Simulation summary

Task: estimate the r2SCAN+U result for CaFeV(P2O7)2 [P1].
Answer: field gradient Vzz (Ca) -5.32 ×10²¹ V/m², field gradient's asymmetry (Ca) 0.57, quadrupole coupling size (Ca) 5.25 MHz, highest NQR line (Ca) 1.09 MHz, field gradient Vzz (Fe) 16.5 ×10²¹ V/m² and field gradient's asymmetry (Fe) 0.22

Task: estimate the r2SCAN+rVV10 result for Sr2PdAs3 [Fmmm].
Answer: permittivity at 633 nm (ε1) 9.6 and permittivity at 633 nm (ε2) 11

Task: estimate the DFT-r2SCAN result for the lead lanthanum vanadium oxide PbLa3VO8 [Cmcm].
Answer: mean Bader charge (Pb) 1.32 e, mean Bader charge (La) 2.16 e, mean Bader charge (V) 2.22 e and mean Bader charge (O) -1.25 e

Task: estimate the DFT-HSE06 result for Ra2AcNbO6 [C2/m].
Answer: computed band gap 4.47 eV

Task: estimate the DFT-r2SCAN result for the iron nickel silicide Fe2NiSi [I4/mmm].
Answer: volume 11.1 Å³ per atom

Q: What does DFT-r2SCAN give for CoPt4Cu intermetallic [P4/mmm]?
A: The resistivity times mean free path along worst axis is 21.4 ×10⁻¹⁶ Ω m².

Q: What does DFT-r2SCAN give for LaSe2F [Cm]?
A: The mean Bader charge (La) is 2.06 e, the mean Bader charge (Se) is -0.62 e and the mean Bader charge (F) is -0.81 e.

Q: What does r2SCAN + SOC give for K2Pt(CO3)2 [C2/m]?
A: The valence spin splitting is 0.00 meV, the valence spin splitting coefficient α is 0.00 eV Å, the conduction spin splitting is 0.00 meV and the conduction spin splitting coefficient α is 0.00 eV Å.

Task: estimate the r2SCAN+rVV10 result for the thallium cerium copper selenide TlCeCuSe3 [Cmcm].
Answer: mean Bader charge (Tl) 0.62 e, mean Bader charge (Ce) 1.80 e, mean Bader charge (Cu) 0.34 e and mean Bader charge (Se) -0.92 e

Task: estimate the r2SCAN+U result for Cu2NiAsO6 [C2/c].
Answer: energy of formation -1.02 eV per atom

Task: estimate the DFT-r2SCAN result for the barium calcium copper silicide BaCaCuSi3 [Fmmm].
Answer: unscreened plasma energy of free electrons 1.79 eV, least unscreened plasma energy over polarisations 1.39 eV, lowest plasmon 12.31 eV, sunlight absorbed by an opaque piece 60 %, daylight through a 10 nm film 31 % and width of hyperbolic range 0.00 eV

Task: estimate the DFT-r2SCAN result for ordered Mg0.75Hg0.25S [P-43m].
Answer: field gradient's asymmetry (S) 0.00, quadrupole coupling size (S) 9.72 MHz and highest NQR line (S) 4.86 MHz

Q: What does r2SCAN+rVV10 shifted to the HSE06 gap give for CaNTe [P2_1/c]?
A: The refractive index at long wavelengths is 2.19, the electronic permittivity is 4.81, the refractive index at 589 nm is 2.38, the birefringence at long wavelengths is 0.101, the birefringence at 589 nm is 0.142 and the onset of direct absorption at 1 per μm is 2.57 eV.

Task: estimate the DFT-r2SCAN result for Ru5Rh intermetallic [Amm2].
Answer: mean Bader charge (Ru) 0.04 e and mean Bader charge (Rh) -0.19 e

Q: What does DFT-r2SCAN give for the 237Np Mössbauer spectrum of NaNiNpS3 [Cmcm]?
A: The isomer shift against NpAl2 (Np) is 5 mm/s.

Q: What does DFT-r2SCAN give for V6PtSn intermetallic [Pm-3]?
A: The bulk modulus is 154 GPa.

Task: estimate the DFT-r2SCAN result for Sr2SnN2 [Cmce].
Answer: interband ε2 (3 eV) 6.7 and interband ε2 (5 eV) 6.2

Task: estimate the DFT-r2SCAN result for La12ScSn3 intermetallic [P4/mmm].
Answer: elastic constant (C11) 59.4 GPa, elastic constant (C12) 27.8 GPa, elastic constant (C13) 26.2 GPa, elastic constant (C33) 61.1 GPa, elastic constant (C44) 26.4 GPa and elastic constant (C66) 28.8 GPa

Q: What does DFT-r2SCAN give for the lithium silver hafnium chloride LiAgHfCl6 [P-31c]?
A: The hole mass (in the ab plane) is 2.0 m_e and the hole mass (along c) is 1.7 m_e.

Q: What does DFT-r2SCAN give for KZn2(BO3)Cl2 [R32]?
A: The mean Bader charge (K) is 0.88 e, the mean Bader charge (Zn) is 1.32 e, the mean Bader charge (B) is 2.42 e, the mean Bader charge (O) is -1.49 e and the mean Bader charge (Cl) is -0.73 e.

Task: estimate the DFT-r2SCAN result for the lanthanum actinium plutonium oxide La2AcPuO8 [P2/m].
Answer: mean electron mass 6.40 electron masses

Q: What does DFT-r2SCAN give for Nb4SbS8 [P6_3/mmc]?
A: The permittivity at 633 nm (ε1) is 13 and the permittivity at 633 nm (ε2) is 7.7.

Task: estimate the r2SCAN+rVV10 result for Ga2Te3 [P21/c].
Answer: computed least direct gap 1.19 eV and computed band gap with spin-orbit coupling 1.00 eV
Experiment gives Ga2Te3 (F-43m) a band gap of 1.1 eV (298 K).

Q: What does DFT-r2SCAN give for Hf2TaMn3 intermetallic [P6_3/mmc]?
A: The electrons per atom (filled shells, Hf 5d) is 3.1, the band centre from the Fermi level (filled shells, Hf 5d) is -1.80 eV, the electrons per atom (filled shells, Ta 5d) is 4.3, the band centre from the Fermi level (filled shells, Ta 5d) is -1.87 eV, the electrons per atom (filled shells, Mn 3d) is 5.7 and the band centre from the Fermi level (filled shells, Mn 3d) is -2.37 eV.